Within DFT (PBE), LiF (lithium fluoride) [Fm-3m] is found to have a calculated Eg^dir of 8.909 eV. Experimentally, it has a band gap of 13.6 eV (NaCl structure).
WSiC2 [P63mc] was studied in PET-OMat-S (machine-learned potential), where its incompressibility equals 218 GPa.